Simulation summary

WMoSe4 in Pmma, sheet, 3 layers / PBE+D3(BJ) / m_e*: 0.71 m_0
D011 nickel trialuminide, (010) surface plane, 7.3 Å film / PBEsol / ⟨d_NN⟩: 2.377 angstrom / slab thickness between the outermost nuclei: 6.090 angstrom / smallest interatomic separation: 2.326 angstrom
YNiAl in P-62m, no. 189, neutral nickel antisite on the aluminum site, 27-atom cell, from the pure elements / MACE-MPA-0 (machine-learned potential) / defect formation enthalpy ΔH_f: 0.9 eV
LaBiAl2O6 in R32, no. 155, titanium incorporated on the bismuth sublattice, 1 in 4 / PBEsol (remark: doubtful) / total spin magnetic moment of the cell: 0.999 μ_B
SiO2 in C2, neutral O vacancy (site 5 of 5), 36-atom cell / PBEsol / mean radial displacement of the defect's first coordination shell (positive outward): -0.230 angstrom / maximum host-atom displacement Δr_max: 0.235 angstrom
ordered Cd0.5Hg0.5Te in R3m, no. 160, neutral vacant tellurium site (next to 3 Cd and 1 Hg), 32-atom cell / PBEsol / mean radial displacement of the defect's first coordination shell (positive outward): -0.271 angstrom / maximum host-atom displacement Δr_max: 2.285 angstrom
Bi5SbTe9 in Cm, no. 8, two-dimensional structure, 2 layers / PBE0@PBE / calculated minimum vertical band gap: 1.344 eV
Pb3STe2 in P-3m1, no. 164, (10-10) surface plane, 11.7 Å film / PBEsol / electron affinity: 4.2 eV
HfSnSi2O8 in Fmm2, no. 42 / HSE06@PBE / calculated energy band gap: 5.3 eV
CdO (cadmium oxide) in Fm-3m, no. 225, (001) surface plane, 16.5 Å film / MACE-MPA-0 (machine-learned potential) / surface formation energy: 0.5 J/m²; vs measured: CdO (Fm-3m): mean surface energy = 0.5 J/m² (rough surface enthalpy from heat of dissolution of powder, heat of solution calorimetry)
ordered Mg0.5Zn0.5Ag3 in P4/mmm, no. 123 / PBEsol / electronic DOS in a window of about ±0.4 eV centered on the Fermi energy: 0.282 states/eV per atom
SnSi11 in C2 / mBJ (remark: doubtful) / m_e*: 0.29 m_0
cassiterite (tin dioxide), (001) surface plane, 6.4 Å film / vdW-DF-cx / IP: 6.9 eV; vs measured: SnO2 (P42/mnm): ionisation energy = 8.6 eV
Au2Cu in P-3m1, no. 164 / PBEsol / unit-cell parameter a: 2.832 angstrom / unit cell dimension c: 6.632 angstrom
ordered Sn0.25Si0.25Ge0.5 in R3m, no. 160, neutral vacant tin site, 28-atom cell, from the pure elements / PW91 (remark: doubtful: it includes the strain energy of another functional's geometry) / defect formation enthalpy ΔH_f: 1.8 eV
CuAu-ordered In0.5Ga0.5Sb / r2SCAN (remark: doubtful: it includes the strain energy of another functional's geometry) / energy of mixing ΔE_mix (reference states: InSb and GaSb, both in space group F-43m): 17.87 meV atom⁻¹
GeTe, (11-20) film, about 8 Å thick, with Cd for the outermost Ge / HSE06 / calculated energy band gap: 1.1 eV
Al3Sn in I4/mmm, no. 139 / PBE / V/N: 20 Å3/atom
TiNbSi4 in F222, no. 22, (110) surface plane, 6.2 Å film / PBEsol / electronic DOS in a window of about ±0.2 eV centered on the Fermi energy: 0.631 states/eV per atom
ordered Mg0.75Zn0.25O in Cmmm, no. 65, gold incorporated on the zinc sublattice, 1 in 4 / PBEsol / energy of substitution: 4.9 eV
HoN in Fm-3m, (001) surface, 4.8 Å film / LDA / electronic DOS in a window of about ±0.2 eV centered on the Fermi energy: 7.490 states/eV per atom / spin polarization P close to the Fermi level: -99.36 % / largest local magnetic moment (spin contribution): 3.797 μ_B
Zr2TiPtSi4 in Pm, no. 6, zinc incorporated on the silicon sublattice (next to 2 Si, 2 Ti and 3 Zr), 25% Zn / WC / electronic DOS in a window of about ±0.4 eV centered on the Fermi energy: 0.474 states/eV per atom
ordered Cd0.5Hg0.5Te0.875Se0.125 in P3m1, no. 156 / PBE (remark: doubtful: it includes the strain energy of another functional's geometry) / energy of mixing ΔE_mix (reference states: CdHgTe2 and CdHgSe2, both in space group P3m1): 1.696 meV atom⁻¹
PtPdSi in I-4m2, no. 119, neutral oxygen at an interstitial site, under +3% of biaxial strain in the (001) plane, 24-atom cell / PBEsol / electronic DOS in a window of about ±0.4 eV centered on the Fermi energy: 0.342 states/eV per atom